Relaxed structures from a DFT study of Ir(cod)Cp adsorbed on Ir(111) precovered with 1.2 (Cp) per nm²

They can include metastable forms and reference structures, such as a clean host or a free molecule. Learned potentials proposed many of the starting structures, and made any amorphous part.

A slab (C23H27Ir151), relaxed in rev-vdW-DF2 with the first 100 atoms held:
201
Lattice="13.643 0 0 -6.8215 11.8152 0 0 0 32.5" pbc="T T F"
Ir 1.364 0.788 6
Ir 4.093 0.788 6
Ir 6.821 0.788 6
Ir 9.55 0.788 6
Ir 12.279 0.788 6
Ir 0 3.151 6
Ir 2.729 3.151 6
Ir 5.457 3.151 6
Ir 8.186 3.151 6
Ir 10.914 3.151 6
Ir -1.364 5.514 6
Ir 1.364 5.514 6
Ir 4.093 5.514 6
Ir 6.822 5.514 6
Ir 9.55 5.514 6
Ir -2.729 7.877 6
Ir 0 7.877 6
Ir 2.729 7.877 6
Ir 5.457 7.877 6
Ir 8.186 7.877 6
Ir -4.093 10.24 6
Ir -1.364 10.24 6
Ir 1.364 10.24 6
Ir 4.093 10.24 6
Ir 6.822 10.24 6
Ir 0 0 8.228
Ir 2.729 0 8.228
Ir 5.457 0 8.228
Ir 8.186 0 8.228
Ir 10.914 0 8.228
Ir -1.364 2.363 8.228
Ir 1.364 2.363 8.228
Ir 4.093 2.363 8.228
Ir 6.822 2.363 8.228
Ir 9.55 2.363 8.228
Ir -2.729 4.726 8.228
Ir 0 4.726 8.228
Ir 2.729 4.726 8.228
Ir 5.457 4.726 8.228
Ir 8.186 4.726 8.228
Ir -4.093 7.089 8.228
Ir -1.364 7.089 8.228
Ir 1.364 7.089 8.228
Ir 4.093 7.089 8.228
Ir 6.821 7.089 8.228
Ir -5.457 9.452 8.228
Ir -2.729 9.452 8.228
Ir 0 9.452 8.228
Ir 2.729 9.452 8.228
Ir 5.457 9.452 8.228
Ir 0 1.575 10.456
Ir 2.729 1.575 10.456
Ir 5.457 1.575 10.456
Ir 8.186 1.575 10.456
Ir 10.914 1.575 10.456
Ir -1.364 3.938 10.456
Ir 1.364 3.938 10.456
Ir 4.093 3.938 10.456
Ir 6.822 3.938 10.456
Ir 9.55 3.938 10.456
Ir -2.729 6.301 10.456
Ir 0 6.301 10.456
Ir 2.729 6.301 10.456
Ir 5.457 6.301 10.456
Ir 8.186 6.301 10.456
Ir -4.093 8.665 10.456
Ir -1.364 8.665 10.456
Ir 1.364 8.665 10.456
Ir 4.093 8.665 10.456
Ir 6.821 8.665 10.456
Ir -5.457 11.027 10.456
Ir -2.729 11.027 10.456
Ir 0 11.027 10.456
Ir 2.729 11.027 10.456
Ir 5.457 11.027 10.456
Ir 1.364 0.788 12.684
Ir 4.093 0.788 12.684
Ir 6.821 0.788 12.684
Ir 9.55 0.788 12.684
Ir 12.279 0.788 12.684
Ir 0 3.151 12.684
Ir 2.729 3.151 12.684
Ir 5.457 3.151 12.684
Ir 8.186 3.151 12.684
Ir 10.914 3.151 12.684
Ir -1.364 5.514 12.684
Ir 1.364 5.514 12.684
Ir 4.093 5.514 12.684
Ir 6.822 5.514 12.684
Ir 9.55 5.514 12.684
Ir -2.729 7.877 12.684
Ir 0 7.877 12.684
Ir 2.729 7.877 12.684
Ir 5.457 7.877 12.684
Ir 8.186 7.877 12.684
Ir -4.093 10.24 12.684
Ir -1.364 10.24 12.684
Ir 1.364 10.24 12.684
Ir 4.093 10.24 12.684
Ir 6.822 10.24 12.684
Ir 8.187 -0.001 14.891
Ir 10.919 0.006 14.895
Ir -1.356 2.38 14.922
Ir 1.366 2.354 14.905
Ir 4.088 2.353 14.906
Ir 6.824 2.362 14.897
Ir 9.558 2.372 14.903
Ir -2.724 4.727 14.916
Ir -0.015 4.716 14.911
Ir 2.725 4.719 14.89
Ir 5.46 4.723 14.895
Ir 8.197 4.723 14.903
Ir -4.075 7.088 14.924
Ir -1.375 7.08 14.909
Ir 1.36 7.096 14.916
Ir 4.093 7.09 14.887
Ir 6.829 7.088 14.897
Ir 0.007 9.444 14.917
Ir 2.723 9.448 14.906
Ir -5.453 9.467 14.91
Ir -2.731 9.465 14.912
Ir 5.465 9.457 14.886
Ir -6.805 11.804 14.922
Ir -4.09 11.811 14.918
Ir -1.38 11.802 14.917
Ir 10.909 1.535 17.063
Ir -0.015 1.58 17.06
Ir 2.733 1.61 17.146
Ir 5.495 1.599 17.059
Ir 8.181 1.567 17.083
Ir 1.387 3.942 17.071
Ir 6.81 3.939 17.078
Ir 9.519 3.922 17.144
Ir 4.096 3.956 17.083
Ir 0.022 6.305 17.05
Ir 2.748 6.284 17.063
Ir 5.454 6.302 17.086
Ir 8.146 6.315 17.059
Ir -4.102 8.648 17.055
Ir -1.363 8.672 17.065
Ir 4.113 8.653 17.073
Ir 6.79 8.65 17.077
Ir 0.016 11.042 17.068
Ir 5.435 11.009 17.079
Ir 2.734 11.051 17.076
Ir 1.351 8.662 17.197
Ir -1.349 3.911 17.28
Ir -2.741 6.326 17.27
Ir -5.487 11.02 17.282
Ir -2.697 11.03 17.276
H 2.345 8.891 18.874
C 2.74 1.029 19.195
C 10.019 4.215 19.195
C 1.558 0.115 19.277
C 3.929 0.125 19.274
C 11.397 3.64 19.279
C -1.279 4.704 19.32
C 10.216 5.695 19.274
C -2.022 5.996 19.317
C -4.817 10.563 19.322
C -3.327 10.57 19.321
C 1.295 8.621 19.386
H 5.197 10.657 19.644
H 0.602 0.454 19.678
H 4.885 0.475 19.667
H 11.574 2.64 19.679
H 9.439 6.352 19.669
H 2.739 1.924 19.828
H 9.24 3.769 19.825
H -0.286 4.613 19.762
H -1.598 6.899 19.759
H -5.385 9.746 19.768
H -2.75 9.757 19.764
H 1.676 6.445 19.875
H 6.269 8.664 19.977
H 0.663 10.712 19.965
H 4.49 7.218 20.21
C 1.308 7.413 20.213
C 0.761 9.665 20.255
C 5.213 10.402 20.724
H 3.282 11.459 20.793
C 5.694 8.95 20.878
C 4.533 7.969 21.011
Ir 2.619 8.866 21.219
H 5.92 11.113 21.197
C 3.813 10.619 21.261
C 0.646 7.693 21.452
C 0.312 9.077 21.475
H 6.378 8.839 21.737
H 3.544 6.572 22.324
H 0.457 6.979 22.251
C 3.956 7.589 22.271
H -0.167 9.605 22.297
C 3.437 10.267 22.606
H 2.632 10.856 23.061
H 5.46 10.026 23.326
C 4.383 8.149 23.612
C 4.447 9.685 23.592
H 5.351 7.711 23.926
H 3.641 7.827 24.36
H 4.249 10.079 24.6

A slab (C23H27Ir151), relaxed in rev-vdW-DF2 with the first 100 atoms held:
201
Lattice="13.643 0 0 -6.8215 11.8152 0 0 0 32.5" pbc="T T F"
Ir 1.364 0.788 6
Ir 4.093 0.788 6
Ir 6.821 0.788 6
Ir 9.55 0.788 6
Ir 12.279 0.788 6
Ir 0 3.151 6
Ir 2.729 3.151 6
Ir 5.457 3.151 6
Ir 8.186 3.151 6
Ir 10.914 3.151 6
Ir -1.364 5.514 6
Ir 1.364 5.514 6
Ir 4.093 5.514 6
Ir 6.822 5.514 6
Ir 9.55 5.514 6
Ir -2.729 7.877 6
Ir 0 7.877 6
Ir 2.729 7.877 6
Ir 5.457 7.877 6
Ir 8.186 7.877 6
Ir -4.093 10.24 6
Ir -1.364 10.24 6
Ir 1.364 10.24 6
Ir 4.093 10.24 6
Ir 6.822 10.24 6
Ir 0 0 8.228
Ir 2.729 0 8.228
Ir 5.457 0 8.228
Ir 8.186 0 8.228
Ir 10.914 0 8.228
Ir -1.364 2.363 8.228
Ir 1.364 2.363 8.228
Ir 4.093 2.363 8.228
Ir 6.822 2.363 8.228
Ir 9.55 2.363 8.228
Ir -2.729 4.726 8.228
Ir 0 4.726 8.228
Ir 2.729 4.726 8.228
Ir 5.457 4.726 8.228
Ir 8.186 4.726 8.228
Ir -4.093 7.089 8.228
Ir -1.364 7.089 8.228
Ir 1.364 7.089 8.228
Ir 4.093 7.089 8.228
Ir 6.821 7.089 8.228
Ir -5.457 9.452 8.228
Ir -2.729 9.452 8.228
Ir 0 9.452 8.228
Ir 2.729 9.452 8.228
Ir 5.457 9.452 8.228
Ir 0 1.575 10.456
Ir 2.729 1.575 10.456
Ir 5.457 1.575 10.456
Ir 8.186 1.575 10.456
Ir 10.914 1.575 10.456
Ir -1.364 3.938 10.456
Ir 1.364 3.938 10.456
Ir 4.093 3.938 10.456
Ir 6.822 3.938 10.456
Ir 9.55 3.938 10.456
Ir -2.729 6.301 10.456
Ir 0 6.301 10.456
Ir 2.729 6.301 10.456
Ir 5.457 6.301 10.456
Ir 8.186 6.301 10.456
Ir -4.093 8.665 10.456
Ir -1.364 8.665 10.456
Ir 1.364 8.665 10.456
Ir 4.093 8.665 10.456
Ir 6.821 8.665 10.456
Ir -5.457 11.027 10.456
Ir -2.729 11.027 10.456
Ir 0 11.027 10.456
Ir 2.729 11.027 10.456
Ir 5.457 11.027 10.456
Ir 1.364 0.788 12.684
Ir 4.093 0.788 12.684
Ir 6.821 0.788 12.684
Ir 9.55 0.788 12.684
Ir 12.279 0.788 12.684
Ir 0 3.151 12.684
Ir 2.729 3.151 12.684
Ir 5.457 3.151 12.684
Ir 8.186 3.151 12.684
Ir 10.914 3.151 12.684
Ir -1.364 5.514 12.684
Ir 1.364 5.514 12.684
Ir 4.093 5.514 12.684
Ir 6.822 5.514 12.684
Ir 9.55 5.514 12.684
Ir -2.729 7.877 12.684
Ir 0 7.877 12.684
Ir 2.729 7.877 12.684
Ir 5.457 7.877 12.684
Ir 8.186 7.877 12.684
Ir -4.093 10.24 12.684
Ir -1.364 10.24 12.684
Ir 1.364 10.24 12.684
Ir 4.093 10.24 12.684
Ir 6.822 10.24 12.684
Ir -0.001 0.023 14.908
Ir 2.725 0.002 14.888
Ir 10.921 0.014 14.91
Ir -1.362 2.362 14.92
Ir 1.348 2.358 14.917
Ir 4.089 2.365 14.895
Ir 6.825 2.362 14.896
Ir 9.571 2.352 14.917
Ir -2.712 4.718 14.908
Ir 0.002 4.726 14.928
Ir 2.725 4.742 14.917
Ir 5.455 4.727 14.892
Ir 8.194 4.723 14.897
Ir -4.084 7.083 14.896
Ir -1.349 7.079 14.906
Ir 1.367 7.088 14.919
Ir 4.073 7.078 14.91
Ir 6.821 7.087 14.893
Ir -2.721 9.445 14.894
Ir 0.021 9.443 14.927
Ir 2.72 9.441 14.913
Ir -5.457 9.453 14.891
Ir 5.451 9.456 14.907
Ir -1.361 11.812 14.895
Ir 1.374 11.808 14.894
Ir 1.408 3.912 17.049
Ir 2.752 1.557 17.075
Ir 5.454 1.581 17.086
Ir 8.168 1.577 17.071
Ir 4.12 3.927 17.076
Ir 6.821 3.942 17.081
Ir -1.378 3.956 17.149
Ir 9.517 3.961 17.059
Ir -2.744 6.311 17.078
Ir 5.486 6.291 17.072
Ir 8.182 6.304 17.084
Ir -4.098 8.665 17.082
Ir -1.402 8.679 17.06
Ir 4.132 8.679 17.055
Ir 6.83 8.659 17.077
Ir -5.435 11.008 17.07
Ir -2.739 11.023 17.07
Ir -0.008 11.048 17.088
Ir 2.712 11.04 17.072
Ir 5.464 10.987 17.055
Ir -0.024 6.311 17.151
Ir 0.033 1.563 17.276
Ir 10.88 1.567 17.279
Ir 2.754 6.276 17.269
Ir 1.361 8.696 17.283
C -1.364 3.371 19.198
C 0.489 6.6 19.202
C -0.608 1.096 19.316
C 11.547 1.09 19.32
C -0.174 2.467 19.276
C 11.098 2.455 19.282
C 1.856 5.995 19.273
C 2.847 7.035 19.312
C 0.718 8.078 19.292
C 2.132 8.34 19.319
H -0.232 11.065 19.256
H 5.101 1.143 19.476
H 0.782 2.803 19.683
H 10.142 2.794 19.686
H 2.026 4.992 19.669
H -0.027 8.75 19.723
H -0.033 0.279 19.756
H 10.982 0.27 19.762
H -1.376 4.257 19.844
H -0.29 6.176 19.848
H 3.84 6.925 19.75
H 2.585 9.228 19.757
H -2.631 9.053 19.93
H 2.024 11.252 19.857
H -4.003 11.351 19.984
C -0.049 11.741 20.138
H 6.942 2.93 20.247
C 5.877 1.042 20.262
H 8.585 1.028 20.542
C 1.404 11.802 20.588
C -2.838 9.633 20.829
C 6.267 2.354 20.912
C -3.574 10.864 20.86
H 5.352 2.961 21.012
Ir -1.486 11.336 21.634
H 1.758 10.132 21.922
C 1.553 11.214 21.998
H 7.99 2.109 22.241
C -2.434 9.325 22.156
C -3.658 11.314 22.215
C 6.889 2.123 22.301
H -1.862 8.454 22.468
H 2.418 11.658 22.531
H 2.631 0.375 22.574
C 0.277 11.38 22.805
C 6.392 0.82 22.931
H 6.637 2.964 22.965
C -2.91 10.38 23.018
H 0.206 10.696 23.66
H 5.833 0.958 23.864
H -2.792 10.421 24.098

A slab (C23H27Ir151), relaxed in rev-vdW-DF2 with the first 100 atoms held:
201
Lattice="13.643 0 0 -6.8215 11.8152 0 0 0 32.5" pbc="T T F"
Ir 1.364 0.788 6
Ir 4.093 0.788 6
Ir 6.821 0.788 6
Ir 9.55 0.788 6
Ir 12.279 0.788 6
Ir 0 3.151 6
Ir 2.729 3.151 6
Ir 5.457 3.151 6
Ir 8.186 3.151 6
Ir 10.914 3.151 6
Ir -1.364 5.514 6
Ir 1.364 5.514 6
Ir 4.093 5.514 6
Ir 6.822 5.514 6
Ir 9.55 5.514 6
Ir -2.729 7.877 6
Ir 0 7.877 6
Ir 2.729 7.877 6
Ir 5.457 7.877 6
Ir 8.186 7.877 6
Ir -4.093 10.24 6
Ir -1.364 10.24 6
Ir 1.364 10.24 6
Ir 4.093 10.24 6
Ir 6.822 10.24 6
Ir 0 0 8.228
Ir 2.729 0 8.228
Ir 5.457 0 8.228
Ir 8.186 0 8.228
Ir 10.914 0 8.228
Ir -1.364 2.363 8.228
Ir 1.364 2.363 8.228
Ir 4.093 2.363 8.228
Ir 6.822 2.363 8.228
Ir 9.55 2.363 8.228
Ir -2.729 4.726 8.228
Ir 0 4.726 8.228
Ir 2.729 4.726 8.228
Ir 5.457 4.726 8.228
Ir 8.186 4.726 8.228
Ir -4.093 7.089 8.228
Ir -1.364 7.089 8.228
Ir 1.364 7.089 8.228
Ir 4.093 7.089 8.228
Ir 6.821 7.089 8.228
Ir -5.457 9.452 8.228
Ir -2.729 9.452 8.228
Ir 0 9.452 8.228
Ir 2.729 9.452 8.228
Ir 5.457 9.452 8.228
Ir 0 1.575 10.456
Ir 2.729 1.575 10.456
Ir 5.457 1.575 10.456
Ir 8.186 1.575 10.456
Ir 10.914 1.575 10.456
Ir -1.364 3.938 10.456
Ir 1.364 3.938 10.456
Ir 4.093 3.938 10.456
Ir 6.822 3.938 10.456
Ir 9.55 3.938 10.456
Ir -2.729 6.301 10.456
Ir 0 6.301 10.456
Ir 2.729 6.301 10.456
Ir 5.457 6.301 10.456
Ir 8.186 6.301 10.456
Ir -4.093 8.665 10.456
Ir -1.364 8.665 10.456
Ir 1.364 8.665 10.456
Ir 4.093 8.665 10.456
Ir 6.821 8.665 10.456
Ir -5.457 11.027 10.456
Ir -2.729 11.027 10.456
Ir 0 11.027 10.456
Ir 2.729 11.027 10.456
Ir 5.457 11.027 10.456
Ir 1.364 0.788 12.684
Ir 4.093 0.788 12.684
Ir 6.821 0.788 12.684
Ir 9.55 0.788 12.684
Ir 12.279 0.788 12.684
Ir 0 3.151 12.684
Ir 2.729 3.151 12.684
Ir 5.457 3.151 12.684
Ir 8.186 3.151 12.684
Ir 10.914 3.151 12.684
Ir -1.364 5.514 12.684
Ir 1.364 5.514 12.684
Ir 4.093 5.514 12.684
Ir 6.822 5.514 12.684
Ir 9.55 5.514 12.684
Ir -2.729 7.877 12.684
Ir 0 7.877 12.684
Ir 2.729 7.877 12.684
Ir 5.457 7.877 12.684
Ir 8.186 7.877 12.684
Ir -4.093 10.24 12.684
Ir -1.364 10.24 12.684
Ir 1.364 10.24 12.684
Ir 4.093 10.24 12.684
Ir 6.822 10.24 12.684
Ir 8.188 0.008 14.911
Ir 10.918 0.018 14.916
Ir 1.364 2.36 14.897
Ir 4.1 2.357 14.898
Ir 6.833 2.358 14.909
Ir 9.553 2.364 14.918
Ir 12.263 2.355 14.908
Ir -0.009 4.726 14.899
Ir 2.732 4.723 14.892
Ir 5.463 4.721 14.901
Ir 8.207 4.72 14.92
Ir 10.902 4.721 14.916
Ir -4.086 7.097 14.91
Ir -1.369 7.105 14.91
Ir 1.36 7.094 14.886
Ir 4.098 7.09 14.889
Ir 6.832 7.089 14.891
Ir -5.438 9.438 14.921
Ir -2.727 9.448 14.919
Ir -0.015 9.442 14.919
Ir 2.727 9.459 14.898
Ir 5.46 9.454 14.896
Ir -6.82 11.814 14.896
Ir -4.084 11.803 14.903
Ir -1.363 11.805 14.905
Ir 0.02 1.566 17.075
Ir 2.721 1.582 17.074
Ir 5.451 1.583 17.077
Ir 1.364 3.942 17.081
Ir 4.09 3.942 17.093
Ir -1.325 3.959 17.054
Ir 6.789 3.958 17.063
Ir -2.724 6.287 17.053
Ir 0.03 6.29 17.071
Ir 2.733 6.306 17.069
Ir 5.451 6.31 17.078
Ir 8.156 6.309 17.075
Ir 1.387 8.65 17.077
Ir 4.094 8.656 17.084
Ir 6.796 8.654 17.083
Ir -5.487 11.049 17.059
Ir 0.025 11.034 17.064
Ir 2.737 10.986 17.063
Ir 5.47 11.014 17.078
Ir 8.159 1.561 17.152
Ir -2.728 11.062 17.152
Ir 10.935 1.551 17.27
Ir 9.538 3.963 17.272
Ir -4.124 8.662 17.271
Ir -1.331 8.659 17.276
C 8.669 1.852 19.201
H 4.147 4.24 19.242
C -2.721 10.462 19.197
C 10.047 1.277 19.278
C 11.014 2.339 19.317
C 8.866 3.333 19.278
C 10.272 3.631 19.317
C -3.473 8.188 19.316
C -1.983 8.183 19.317
C -1.538 9.55 19.278
C -3.91 9.557 19.275
H 1.733 4.311 19.51
H 10.23 0.276 19.673
H 8.092 3.991 19.678
H -4.865 9.901 19.675
H -0.581 9.886 19.682
H 7.897 1.407 19.842
H 12.011 2.249 19.751
H 5.333 2.279 19.782
H 10.699 4.532 19.758
H -4.052 7.374 19.755
H -1.41 7.362 19.752
H -2.717 11.351 19.838
H 1.916 7.116 19.898
H 4.594 7.284 20.015
C 3.713 3.662 20.107
H 1.37 1.78 20.282
C 2.289 3.744 20.282
H 3.906 1.554 20.505
C 4.538 2.455 20.531
C 2.507 7.034 20.811
C 3.938 7.142 20.873
C 1.472 2.658 20.952
H 0.454 3.056 21.099
Ir 3.246 5.061 21.63
H 6.131 3.16 21.813
C 5.144 2.68 21.923
C 2.003 6.854 22.141
H 2.725 1.391 22.223
C 4.332 6.987 22.227
C 2.071 2.273 22.317
H 5.321 1.718 22.445
H 0.959 6.799 22.436
H 5.352 7.002 22.602
C 4.279 3.603 22.764
C 2.853 3.435 22.933
H 1.265 1.975 23.006
C 3.142 6.779 23.017
H 4.814 4.059 23.607
H 2.443 3.798 23.883
H 3.11 6.66 24.097

A slab (C23H27Ir151), relaxed in rev-vdW-DF2 with the first 100 atoms held:
201
Lattice="13.643 0 0 -6.8215 11.8152 0 0 0 32.5" pbc="T T F"
Ir 1.364 0.788 6
Ir 4.093 0.788 6
Ir 6.821 0.788 6
Ir 9.55 0.788 6
Ir 12.279 0.788 6
Ir 0 3.151 6
Ir 2.729 3.151 6
Ir 5.457 3.151 6
Ir 8.186 3.151 6
Ir 10.914 3.151 6
Ir -1.364 5.514 6
Ir 1.364 5.514 6
Ir 4.093 5.514 6
Ir 6.822 5.514 6
Ir 9.55 5.514 6
Ir -2.729 7.877 6
Ir 0 7.877 6
Ir 2.729 7.877 6
Ir 5.457 7.877 6
Ir 8.186 7.877 6
Ir -4.093 10.24 6
Ir -1.364 10.24 6
Ir 1.364 10.24 6
Ir 4.093 10.24 6
Ir 6.822 10.24 6
Ir 0 0 8.228
Ir 2.729 0 8.228
Ir 5.457 0 8.228
Ir 8.186 0 8.228
Ir 10.914 0 8.228
Ir -1.364 2.363 8.228
Ir 1.364 2.363 8.228
Ir 4.093 2.363 8.228
Ir 6.822 2.363 8.228
Ir 9.55 2.363 8.228
Ir -2.729 4.726 8.228
Ir 0 4.726 8.228
Ir 2.729 4.726 8.228
Ir 5.457 4.726 8.228
Ir 8.186 4.726 8.228
Ir -4.093 7.089 8.228
Ir -1.364 7.089 8.228
Ir 1.364 7.089 8.228
Ir 4.093 7.089 8.228
Ir 6.821 7.089 8.228
Ir -5.457 9.452 8.228
Ir -2.729 9.452 8.228
Ir 0 9.452 8.228
Ir 2.729 9.452 8.228
Ir 5.457 9.452 8.228
Ir 0 1.575 10.456
Ir 2.729 1.575 10.456
Ir 5.457 1.575 10.456
Ir 8.186 1.575 10.456
Ir 10.914 1.575 10.456
Ir -1.364 3.938 10.456
Ir 1.364 3.938 10.456
Ir 4.093 3.938 10.456
Ir 6.822 3.938 10.456
Ir 9.55 3.938 10.456
Ir -2.729 6.301 10.456
Ir 0 6.301 10.456
Ir 2.729 6.301 10.456
Ir 5.457 6.301 10.456
Ir 8.186 6.301 10.456
Ir -4.093 8.665 10.456
Ir -1.364 8.665 10.456
Ir 1.364 8.665 10.456
Ir 4.093 8.665 10.456
Ir 6.821 8.665 10.456
Ir -5.457 11.027 10.456
Ir -2.729 11.027 10.456
Ir 0 11.027 10.456
Ir 2.729 11.027 10.456
Ir 5.457 11.027 10.456
Ir 1.364 0.788 12.684
Ir 4.093 0.788 12.684
Ir 6.821 0.788 12.684
Ir 9.55 0.788 12.684
Ir 12.279 0.788 12.684
Ir 0 3.151 12.684
Ir 2.729 3.151 12.684
Ir 5.457 3.151 12.684
Ir 8.186 3.151 12.684
Ir 10.914 3.151 12.684
Ir -1.364 5.514 12.684
Ir 1.364 5.514 12.684
Ir 4.093 5.514 12.684
Ir 6.822 5.514 12.684
Ir 9.55 5.514 12.684
Ir -2.729 7.877 12.684
Ir 0 7.877 12.684
Ir 2.729 7.877 12.684
Ir 5.457 7.877 12.684
Ir 8.186 7.877 12.684
Ir -4.093 10.24 12.684
Ir -1.364 10.24 12.684
Ir 1.364 10.24 12.684
Ir 4.093 10.24 12.684
Ir 6.822 10.24 12.684
Ir 2.721 0.004 14.906
Ir 5.457 0.003 14.891
Ir -1.353 2.358 14.887
Ir 1.37 2.377 14.913
Ir 4.091 2.386 14.908
Ir 6.822 2.362 14.9
Ir 9.552 2.359 14.898
Ir -2.724 4.726 14.893
Ir 0.018 4.714 14.92
Ir 2.731 4.724 14.919
Ir 5.44 4.72 14.919
Ir 8.182 4.727 14.897
Ir -1.357 7.085 14.897
Ir 1.379 7.079 14.905
Ir 4.094 7.088 14.927
Ir 6.819 7.106 14.921
Ir 9.547 7.09 14.892
Ir 0.008 9.445 14.892
Ir 2.744 9.441 14.902
Ir 8.166 9.442 14.909
Ir -2.73 9.451 14.892
Ir 5.46 9.451 14.92
Ir 1.371 11.81 14.896
Ir 4.113 11.806 14.918
Ir 6.812 11.803 14.913
Ir 2.737 1.534 17.055
Ir -0.023 1.589 17.073
Ir 5.474 1.555 17.074
Ir 8.185 1.572 17.093
Ir 10.918 1.596 17.074
Ir -1.388 3.931 17.076
Ir 6.845 3.927 17.077
Ir 9.551 3.944 17.087
Ir -2.73 6.303 17.08
Ir -0.035 6.324 17.058
Ir 2.713 6.319 17.147
Ir 5.499 6.276 17.051
Ir 8.213 6.288 17.078
Ir -4.066 8.654 17.072
Ir -1.368 8.666 17.083
Ir 1.348 8.672 17.073
Ir -5.418 11.041 17.055
Ir -2.721 11.022 17.079
Ir -0.009 11.024 17.074
Ir 2.699 11.038 17.052
Ir 4.071 8.668 17.151
Ir 1.327 3.932 17.269
Ir 4.122 3.925 17.279
Ir 6.848 8.645 17.277
Ir 5.444 11.062 17.278
H 8.357 1.052 19.213
C 2.714 5.738 19.197
C 4.587 8.952 19.201
C 1.966 3.463 19.316
C 3.455 3.458 19.315
C 1.528 4.831 19.276
C 3.899 4.827 19.278
C 5.969 8.382 19.278
C 6.932 9.449 19.316
C 4.779 10.435 19.287
C 6.183 10.737 19.321
H 0.571 5.175 19.672
H 4.854 5.157 19.689
H 6.161 7.389 19.689
H 1.705 9.886 19.721
H 4.008 11.091 19.697
H 1.391 2.647 19.752
H 4.021 2.638 19.756
H 2.705 6.624 19.844
H 3.821 8.509 19.85
H 7.928 9.363 19.751
H 6.605 11.643 19.758
H 9.458 3.433 19.891
H 6.151 1.566 20.005
H 10.393 1.95 20.047
H -0.901 10.368 20.098
C 8.296 1.621 20.179
C 9.511 2.478 20.456
C 6.971 1.903 20.657
C 1.235 10.016 20.697
C -0.161 10.293 20.894
H 7.372 3.954 21.207
H 5.668 3.519 21.261
C 6.677 3.147 21.494
Ir 7.803 0.259 21.722
C 9.696 2.717 21.963
C 1.872 9.974 21.966
H 10.77 2.787 22.197
H 2.927 9.788 22.153
H 9.261 3.686 22.257
C -0.402 10.404 22.299
C 9.066 1.596 22.788
H -1.364 10.559 22.778
C 6.774 2.835 22.997
C 0.87 10.252 22.963
C 7.711 1.675 23.281
H 9.773 1.041 23.416
H 5.777 2.548 23.369
H 7.074 3.731 23.575
H 1.034 10.267 24.038
H 7.519 1.188 24.246
